Y5Se (Cm, monoclinic) / r2SCAN meta-GGA / electrons per atom (filled shells, Y 4d): 2.0 / band centre from the Fermi level (filled shells, Y 4d): -1.12 eV / electrons per atom (filled shells, Se 4p): 4.6 / band centre from the Fermi level (filled shells, Se 4p): -4.75 eV
Ti6C4Sb (Cmcm, orthorhombic), 121Sb Mössbauer spectrum / r2SCAN meta-GGA / isomer shift against InSb (Sb): 1.53 mm/s / quadrupole coupling (Sb): -4.29 mm/s / field gradient Vzz (Sb): 9.79 ×10²¹ V/m² / field gradient's asymmetry (Sb): 0.36
Ba2NdCu2NbO8 (P4/mmm, tetragonal) / r2SCAN meta-GGA / hole mass (in the ab plane): 0.44 m_e
C2H8INS (P21/c) / HSE06 hybrid DFT / computed band gap: 5.12 eV
Fe13Co3 (P4/mmm) / r2SCAN meta-GGA / plasma frequency: 5.80 eV / rms Fermi velocity: 5.62 ×10⁵ m/s / resistivity times mean free path: 10.9 ×10⁻¹⁶ Ω m² / lowest plasma frequency: 5.78 eV / highest plasma frequency: 5.83 eV / resistivity times mean free path along best axis: 10.8 ×10⁻¹⁶ Ω m²
La3GaSb (P2_1/m, monoclinic) / r2SCAN+rVV10 / nearest neighbours (Ga–Ga): 2.68 Å / nearest neighbours (La–Ga): 3.16 Å / nearest neighbours (La–Sb): 3.28 Å
NiAsP (P21/c) / r2SCAN meta-GGA / mean Bader basin volume (Ni): 11.0 Å³ / mean Bader basin volume (As): 17.6 Å³ / mean Bader basin volume (P): 16.3 Å³
Ni3GeP (Cm, monoclinic) / r2SCAN meta-GGA / states at the Fermi level: 0.49 per eV per atom
PrScGe (I4/mmm, tetragonal) / r2SCAN meta-GGA (remark: metallic, and in good metals electrons carry most of the heat) / bulk over shear modulus: 1.47 / longitudinal sound speed: 4.83 km/s / transverse sound speed: 2.88 km/s / mean sound speed: 3.19 km/s / Debye temperature: 324 K / minimum lattice thermal conductivity: 0.69 W/(m K)
LaY2Ga (P4/mmm, tetragonal) / r2SCAN meta-GGA / field gradient Vzz (Ga): -3.89 ×10²¹ V/m² / field gradient's asymmetry (Ga): 0.00 / quadrupole coupling size (Ga): 16.1 MHz / highest NQR line (Ga): 8.04 MHz
RbFeBP2O8(OH) (P2_1/c, monoclinic) / r2SCAN+U / electrons per atom (filled shells, B 2p): 1.1 / band centre from the valence band top (filled shells, B 2p): -6.64 eV / electrons per atom (filled shells, P 3p): 1.1 / band centre from the valence band top (filled shells, P 3p): -5.23 eV / electrons per atom (filled shells, O 2p): 5.1 / band centre from the valence band top (filled shells, O 2p): -3.01 eV
Sc2GaAl2 (P4/mbm, tetragonal) / r2SCAN meta-GGA / colour CIELAB (L*): 79 / colour CIELAB (a*): 0.00 / colour CIELAB (b*): 0.00 / colour CIELAB (C*): 0.00
BaPtRhO6 (P312) / r2SCAN meta-GGA / bulk modulus: 98 GPa
C16H18BrNO2 (P2_1, monoclinic) / HSE06 hybrid DFT / computed band gap: 5.13 eV
Au8Al2Bi (C2/m, monoclinic) / r2SCAN meta-GGA / permittivity at 633 nm (ε1): -19 / permittivity at 633 nm (ε2): 23
Y5Mg4Pd (P4/mmm) / r2SCAN meta-GGA / resistivity times mean free path along worst axis: 21.6 ×10⁻¹⁶ Ω m² / spin polarisation of current: -5 %
La6Ru2PtCl3 (C2/m, monoclinic) / r2SCAN+rVV10 / states at Fermi level with spin-orbit coupling: 0.37 per eV per atom / cohesive energy with spin-orbit coupling: 5.30 eV/atom
Hf2ZrIrN (Cmcm, orthorhombic) / r2SCAN meta-GGA / states at the Fermi level per eV per atom of its element (Hf 5d): 0.44 / states at the Fermi level per eV per atom of its element (Zr 4d): 0.43 / states at the Fermi level per eV per atom of its element (Ir 5d): 0.48 / states at the Fermi level per eV per atom of its element (N 2p): 0.046
CoAu2Sn4 (C2/m, monoclinic) / r2SCAN meta-GGA / bulk modulus: 81 GPa
Mn2CoSi (Pmmm, orthorhombic) / r2SCAN + spin-orbit coupling / orbital moments (spins along c, Co): 0.046 μB / orbital moments (spins along a, Co): 0.037 μB
Rb2Zn2O3 (C2/m, monoclinic) / r2SCAN meta-GGA / electron effective mass: 0.33 m_e
Zr2Br3Cl3 (P-62m, hexagonal) / r2SCAN+rVV10 / energy above hull: 11 meV/atom / cohesive energy: 4.39 eV/atom / density: 3.80 g/cm³
Co4Be3B (P4/mmm, tetragonal) / r2SCAN meta-GGA / permittivity at 633 nm (ε1): 1.0 / permittivity at 633 nm (ε2): 18
Nb2Mo3 (I4/mmm, tetragonal) / r2SCAN meta-GGA / nearest neighbours (Mo–Mo): 2.72 Å / nearest neighbours (Nb–Mo): 2.77 Å